Compound & Space group & Method & Remark & Result \\
\hline
Mn4Si3 & P-31m & r2SCAN meta-GGA & - & maximum on-site magnetic moment 2.89 μ_B; Js 1.41 T; absolute value of the spin polarization at EF 40 %; energy advantage of parallel spin alignment over the best alternative arrangement 63 meV per magnetic atom \\
nickel cobalt scandium fluoride (NiCoScF7) & P-1 & r²SCAN+U & the magnetic order is undecided & maximum on-site magnetic moment 2.62 μ_B; Js 0.29 T; energy advantage of parallel spin alignment over the best alternative arrangement -9 meV per magnetic atom \\
silver scandium iridium oxide (AgScIr2O6) & R3 & r2SCAN meta-GGA & the magnetic order is undecided & maximum on-site magnetic moment 0.42 μ_B; Js 0.20 T; absolute value of the spin polarization at EF 93 %; energy advantage of parallel spin alignment over the best alternative arrangement 0.0 meV per magnetic atom \\
Ti2Fe3Co4Si3 & P-3m1 & r2SCAN meta-GGA & - & maximum on-site magnetic moment 2.96 μ_B; Js 0.69 T; absolute value of the spin polarization at EF 100 %; energy advantage of parallel spin alignment over the best alternative arrangement 5 meV per magnetic atom \\
indium chromium oxide (In2CrO3) & P-3 & r²SCAN+U & the magnetic order is undecided & maximum on-site magnetic moment 2.48 μ_B; Js 0.41 T; absolute value of the spin polarization at EF 7 %; energy advantage of parallel spin alignment over the best alternative arrangement 0.0 meV per magnetic atom \\
Ta-Mn-Fe compound Ta2Mn3Fe & Amm2 & r2SCAN meta-GGA & - & maximum on-site magnetic moment 2.37 μ_B; Js 0.30 T; absolute value of the spin polarization at EF 20 %; energy advantage of parallel spin alignment over the best alternative arrangement -62 meV per magnetic atom \\
Cu3NiO12Si4 & P2/m & r²SCAN+U & the magnetic order is undecided & maximum on-site magnetic moment 1.71 μ_B; Js 0.05 T; energy advantage of parallel spin alignment over the best alternative arrangement -3 meV per magnetic atom \\
cobalt tantalum sulfide (CoTa2S6) & P-1 & r²SCAN+rVV10 & the magnetic order is undecided & maximum on-site magnetic moment 1.00 μ_B; Js 0.00 T; absolute value of the spin polarization at EF 0.00 %; energy advantage of parallel spin alignment over the best alternative arrangement -1 meV per magnetic atom \\